Simulation summary

Formula, Case, Method, Remark, Initial-state Zn 1s core-level shift (CLS) from the mean Zn binding energy in the defect-free film [eV], "Zn 1s binding energy shift in the initial-state approximation, relative to the same atom without the defect [eV]"
Ga-Zn-O in the amorphous phase (Ga:Zn at. ratio 1:2), "Zn atom (neighbours O at 1.85, 1.87 and 2.02 Å; nearest metal Zn at 2.80 Å; 2.31 Å from the defect) at an O vacancy (charge +2; the missing O was bonded to 1 Ga and 3 Zn; nearest metals Ga at 2.1 Å, Zn at 2.3 Å, Zn at 2.4 Å, Zn at 2.5 Å and Zn at 3.2 Å)", r2SCAN, "not checked against measurements; a learned potential made the glass; without the cell's charged background, about 0.2 eV higher per unit of positive charge; with the core hole its sign may differ", 0.96, 0.98
In-Zn-O in the amorphous phase (In:Zn at. ratio 1:5), "Zn atom (bonded to 4 O; 3.66 Å from the defect) at an O vacancy (charge 0; the missing O was bonded to 1 In and 3 Zn; nearest metals Zn at 1.6 Å, Zn at 2.1 Å, Zn at 2.3 Å, In at 2.6 Å and Zn at 3.3 Å)", r2SCAN, not checked against measurements; a learned potential made the glass; with the core hole its sign may differ, -0.27, -0.01
amorphous InGaZnO_x (In/Ga/Zn molar ratio 2/1/2), "Zn atom (bonded to 4 O; 3.86 Å from the defect) at an O vacancy with one H 2.2 Å away (charge -1; as H on metal; the missing O was bonded to 3 In and 1 Ga; the metals nearest to the vacant site are Ga at 1.6 Å, In at 2.2 Å, In at 2.5 Å, In at 2.5 Å and Ga at 3.4 Å)", r2SCAN, "not checked against measurements; a learned potential made the glass; it may ionize in a larger cell; metals trap two of the electrons, and in HSE06 such forms are almost never as stable as charge +1; without the cell's charged background, about 0.2 eV higher per unit of positive charge; with the core hole its sign may differ", -0.13, -0.39
Ga-Zn-O in the amorphous phase (Ga:Zn at. ratio 1:1), "Zn atom (bonded to 4 O; 3.27 Å from the defect) at interstitial H (charge -1; as H on metal; nearest metals Zn at 1.6 Å, Zn at 1.8 Å, Ga at 2.9 Å, Zn at 3.2 Å and Zn at 3.3 Å)", r2SCAN, "not checked against measurements; a learned potential made the glass; usually not the lowest form at this charge; without the cell's charged background, about 0.2 eV higher per unit of positive charge; with the core hole its sign may differ", 0.13, -0.09
In-Zn-O in the amorphous phase (In:Zn at. ratio 5:1), "Zn atom (bonded to 4 O; 3.83 Å from the defect) at an O vacancy (charge 0; the missing O was bonded to 3 In; nearest metals In at 1.7 Å, In at 1.8 Å, In at 2.1 Å, In at 3.5 Å and In at 3.8 Å)", r2SCAN, not checked against measurements; a learned potential made the glass; it may ionize in a larger cell; with the core hole its sign may differ, 0.03, 0.18
amorphous InGaZnO_x (In/Ga/Zn molar ratio 5/1/6), "Zn atom (neighbours O at 1.91, 1.93, 1.95 and 2.05 Å; nearest metal Ga at 3.00 Å; 3.68 Å from the defect) at interstitial H (charge +1; as a hydroxyl; nearest metals Zn at 2.4 Å, Ga at 2.5 Å, In at 2.7 Å, In at 2.7 Å and In at 3.0 Å)", r2SCAN, "not checked against measurements; a learned potential made the glass; includes a lasting rearrangement of the glass; without the cell's charged background, about 0.2 eV higher per unit of positive charge; with the core hole its sign may differ", -0.32, 0.17
Ga-Zn-O in the amorphous phase (Ga:Zn at. ratio 2:1), "Zn atom (bonded to 4 O; 2.51 Å from the defect) at interstitial H (charge +1; as a hydroxyl; nearest metals Ga at 2.3 Å, Zn at 2.5 Å, Zn at 2.5 Å, Ga at 2.9 Å and Ga at 3.1 Å)", r2SCAN, "not checked against measurements; a learned potential made the glass; without the cell's charged background, about 0.2 eV higher per unit of positive charge; with the core hole its sign may differ", 0.33, 0.55
Ga-Zn-O in the amorphous phase (Ga:Zn at. ratio 1:5), "Zn atom (bonded to 4 O; 2.96 Å from the defect) at an O vacancy (charge +2; the missing O was bonded to 2 Ga and 1 Zn; nearest metals Zn at 2.3 Å, Ga at 2.9 Å, Ga at 2.9 Å, Zn at 3.0 Å and Zn at 3.2 Å)", r2SCAN, "not checked against measurements; a learned potential made the glass; includes a lasting rearrangement of the glass; without the cell's charged background, about 0.2 eV higher per unit of positive charge; with the core hole its sign may differ", 0.18, -0.25
In-Zn-O in the amorphous phase (In:Zn at. ratio 2:1), "Zn atom (bonded to 4 O; 4.00 Å from the defect) at an O vacancy holding one H (charge +1; as H on metal; the missing O was bonded to 4 In; nearest metals In at 2.1 Å, In at 2.2 Å, In at 2.4 Å, In at 2.8 Å and Zn at 3.7 Å)", r2SCAN, "not checked against measurements; a learned potential made the glass; the structure isn't a minimum in HSE06; without the cell's charged background, about 0.2 eV higher per unit of positive charge; with the core hole its sign may differ", -0.09, 0.13
amorphous InGaZnO_x (In/Ga/Zn molar ratio 2/1/3), "Zn atom (bonded to 4 O; 2.49 Å from the defect) at interstitial H (charge +1; as a hydroxyl; nearest metals Zn at 2.2 Å, Zn at 2.4 Å, Zn at 2.4 Å, Zn at 2.5 Å and Zn at 3.2 Å)", r2SCAN, "not checked against measurements; a learned potential made the glass; includes a lasting rearrangement of the glass; without the cell's charged background, about 0.2 eV higher per unit of positive charge; with the core hole its sign may differ", 0.15, 0.28
amorphous InGaZnO_x (In/Ga/Zn molar ratio 1/2/1), "Zn atom (bonded to 4 O; 2.92 Å from the defect) at an O vacancy holding one H (charge -1; as H on metal; the missing O was bonded to 1 In, 1 Ga and 1 Zn; nearest metals Ga at 1.6 Å, Zn at 1.7 Å, In at 2.5 Å, Zn at 3.2 Å and Ga at 3.2 Å)", r2SCAN, "not checked against measurements; a learned potential made the glass; metals trap two of the electrons, and in HSE06 such forms are almost never as stable as charge +1; without the cell's charged background, about 0.2 eV higher per unit of positive charge; with the core hole its sign may differ", 0.08, 0.07
amorphous InGaZnO_x (In/Ga/Zn molar ratio 1/1/4), "Zn atom (bonded to 3 O; to 4 O without the defect; 1.80 Å from the defect) at an O vacancy (charge 0; the missing O was bonded to 4 Zn; nearest metals Zn at 1.6 Å, Zn at 1.7 Å, Zn at 1.8 Å, Zn at 1.8 Å and Ga at 3.5 Å)", r2SCAN, not checked against measurements; a learned potential made the glass; with the core hole its sign may differ, 0.85, 1.01
amorphous InGaZnO_x (In/Ga/Zn molar ratio 3/2/1), "Zn atom (neighbours O at 2.00, 2.05, 2.06 and 2.09 Å; H at 1.70 Å; nearest metal Ga at 3.07 Å; 1.7 Å from the defect) at interstitial H (charge -1; as H on metal; nearest metals Zn at 1.7 Å, Zn at 1.8 Å, Ga at 3.1 Å, Zn at 3.1 Å and Ga at 3.2 Å)", r2SCAN, "not checked against measurements; a learned potential made the glass; usually not the lowest form at this charge; without the cell's charged background, about 0.2 eV higher per unit of positive charge; with the core hole its sign may differ", -0.02, -0.10
InGaZnO4 quenched into the amorphous state at 3 K ps⁻¹, "Zn atom (bonded to 4 O; 3.70 Å from the defect) at an O vacancy holding one H (charge -1; as H on metal; the missing O was bonded to 2 In and 1 Zn; nearest metals In at 1.8 Å, In at 1.9 Å, Zn at 2.2 Å, Ga at 3.3 Å and Zn at 3.5 Å)", r2SCAN, "not checked against measurements; a learned potential made the glass; it may ionize in a larger cell; metals trap two of the electrons, and in HSE06 such forms are almost never as stable as charge +1; without the cell's charged background, about 0.2 eV higher per unit of positive charge; with the core hole its sign may differ", 0.14, 0.04
amorphous InGaZnO_x (In/Ga/Zn molar ratio 2/3/1), "Zn atom (neighbours O at 1.85, 1.93 and 2.28 Å; H at 1.64 Å; nearest metal Zn at 2.63 Å; 1.64 Å from the defect) at an O vacancy holding one H (charge -1; as H on metal; the missing O was bonded to 1 In, 1 Ga and 2 Zn; nearest metals Zn at 1.8 Å, Zn at 1.9 Å, Ga at 2.1 Å, In at 2.4 Å and In at 3.4 Å)", r2SCAN, "not checked against measurements; a learned potential made the glass; metals trap two of the electrons, and in HSE06 such forms are almost never as stable as charge +1; without the cell's charged background, about 0.2 eV higher per unit of positive charge; with the core hole its sign may differ", 0.85, 0.86